DFT results

Q: What does G₀W₀@r2SCAN give for AlSiS (R-3m)?
A: The minimum vertical band gap from one-shot GW with spin-orbit coupling is 2.53 eV and the smallest vertical gap minus band gap by single-shot GW including spin-orbit effects is 0.72 eV.

Task: estimate the hybrid DFT (HSE06) result for Gd2O2Te (I4/mmm).
Answer: calculated minimum direct band gap 2.33 eV